DFT (r2SCAN) predicts that CaRhSe3 (Cmcm) has a first-shell Rh bond distance (max.) of 2.516 Å.